r2SCAN gives MgAg2GeS4 (space group I-4, tetragonal) an ε∞ (isotropic average) of 5.714 and a zero-frequency electronic refractive index (directional average) of 2.390.
r2SCAN predicts that CsBa2O6I (space group R3) has an ε∞ (isotropic average) of 3.107, a zero-frequency electronic refractive index (directional average) of 1.763 and a refractive index difference ne − no of -0.039.
PBEsol predicts that K2InBiI6 (space group R3) (remark: doubtful) has an ε∞ (isotropic average) of 6.626 and a zero-frequency electronic refractive index (directional average) of 2.574.
PBEsol gives ordered CuIn0.5Al0.5O2 (space group C2/m, monoclinic) (remark: doubtful) an ε∞ (isotropic average) of 5.493 and a zero-frequency electronic refractive index (directional average) of 2.344.
PBEsol gives LaZnPO (space group R-3m, rhombohedral) (remark: doubtful) an ε∞ (isotropic average) of 8.932 and a zero-frequency electronic refractive index (directional average) of 2.989.
r2SCAN gives MgAu2Se4 (space group I41/a, tetragonal) (remark: doubtful) an ε∞ (isotropic average) of 14.93 and a zero-frequency electronic refractive index (directional average) of 3.864.
AM05 gives YLuTi2N2O4 (space group C2) an ε∞ (isotropic average) of 8.064 and a zero-frequency electronic refractive index (directional average) of 2.840.
PBEsol predicts that hexagonal La2O3 (space group P-3m1) has an ε∞ (isotropic average) of 4.888, a zero-frequency electronic refractive index (directional average) of 2.211 and a refractive index difference ne − no of -0.016. Experiment gives it an electronic permittivity of 4 (refractive index squared) and a refractive index of 2.03 (at 589 nm, only one index listed).
PBEsol gives ZrGeO4 (space group I41/a) an ε∞ (isotropic average) of 4.973, a zero-frequency electronic refractive index (directional average) of 2.230 and a refractive index difference ne − no of -0.064.
PBEsol gives ordered AgIn0.5Al0.5SSe (space group C2, monoclinic) (remark: doubtful) an ε∞ (isotropic average) of 7.929 and a zero-frequency electronic refractive index (directional average) of 2.816.
PBEsol gives Th2NAsO (space group P3m1, trigonal) ((0001)-plane biaxial strain: +0.5%) (remark: doubtful) an ε∞ (isotropic average) of 9.973 and a zero-frequency electronic refractive index (directional average) of 3.158.
PBEsol gives ordered CsCuTe0.75Se0.25 (space group Cm, monoclinic) an ε∞ (isotropic average) of 4.878 and a zero-frequency electronic refractive index (directional average) of 2.209.
r2SCAN+D3(BJ)-ATM predicts that 2H-GaP has an ε∞ (isotropic average) of 9.202 and a zero-frequency electronic refractive index (directional average) of 3.033. In experiments on GaP (cubic, F-43m), the electronic permittivity is 9.11. In experiments on GaP (zincblende, F-43m), the refractive index is 3.452 (about 540-590 nm where possible).
r2SCAN predicts that RbGaBr2Cl (space group P-1) has an ε∞ (isotropic average) of 2.761 and a zero-frequency electronic refractive index (directional average) of 1.661.
PBEsol gives K2Y2SeS3 (space group Cm) (remark: doubtful: it relaxed to a cell whose proportions differ from the given one's by over 8%) an ε∞ (isotropic average) of 5.101 and a zero-frequency electronic refractive index (directional average) of 2.258.
PBEsol predicts that Al3PAsSb (space group Imm2, orthorhombic) (remark: doubtful) has an ε∞ (isotropic average) of 10.20 and a zero-frequency electronic refractive index (directional average) of 3.193.